At the MACE-MPA-0 (machine-learned potential) level, InPO4 in I-4, No. 82 shows an isotropic shear modulus μ (Hill approximation) of 11.99 GPa, an aggregate Young's modulus Y (VRH) of 29.34 GPa, a C11 of 43.92 GPa, a C12 of -4.74 GPa, a C13 of 13.72 GPa and a C33 of 26.20 GPa.
At the EAM (force field) level, Pd4Ti in I4/m, No. 87 shows an isotropic shear modulus μ (Hill approximation) of 35.62 GPa, an aggregate Young's modulus Y (VRH) of 99.07 GPa, a C11 of 190.9 GPa, a C12 of 125.7 GPa, a C13 of 138.3 GPa and a C33 of 172.8 GPa.